Computed values

When Si–Si bond scission by OH⁻ in water for the silicon model cluster SiH(SiH3)2–SiH3 (microsolvated by 4 extra waters, 1 mol/L etchant, associative route) is calculated with DLPNO-CCSD(T)/CBS//B3LYP-D4 plus ωB97M-V/SMD solvation (remark: this method missed its lab check; the change with temperature is unreliable), the log10 of the Eyring rate per bond in s⁻¹ (80 °C, 1 mol/L of etchant) is 1.7.

When Si on Ga's site with added H near the interface of Si3N4 on the polar faces of Al0.25Ga0.75N (site in Al0.25Ga0.75N, distance to interface 1 = 3.2 Å, Al0.25Ga0.75N(0001) metal face next to Si3N4) is calculated with HISS (remark: one site in one model; shallow levels aren't counted; the passivant doesn't stay bonded at the defect; its depth differs with its charge), the stable charge with the Fermi level at the VBM of Al0.25Ga0.75N is 2 e and the stable charge with the Fermi level at the CBM of Al0.25Ga0.75N is 0.00 e.

We ran hybrid DFT (HSE06) on the H–Mg complex (H_i–Mg_B) in c-BN (lowest-energy structure taken separately for each charge) (remark: not checked against measurements) and found that its change in formation energy at a hydrostatic volume change of -1.5% (charge -2, Fermi level at the valence band top) is 569 meV, its change in formation energy at a hydrostatic volume change of +1.5% (charge -2, Fermi level at the valence band top) is -561 meV, its change in formation energy at -2% biaxial strain in the (001) plane in the most favourable orientation (charge -2, Fermi level at the valence band top) is 915 meV, its change in formation energy at +2% biaxial strain in the (001) plane in the most favourable orientation (charge -2, Fermi level at the valence band top) is -1565 meV, its change in formation energy at -1% strain under uniaxial stress along [110] in the most favourable orientation (charge -2, Fermi level at the valence band top) is 168 meV and its change in formation energy at +1% strain under uniaxial stress along [110] in the most favourable orientation (charge -2, Fermi level at the valence band top) is -420 meV.

When a Si-for-Al substitution (SiAl) in cubic AuAl2 in Fm-3m, no. 225 is calculated with RPBE on r²SCAN geometries (remark: not checked against measurements), the solution energy (against bulk Si and bulk Al) is 0.94 eV.